DFT results

When Ba2O(SO4) (space group No. 140) is calculated with HSE06, the calculated least direct gap is 3.61 eV.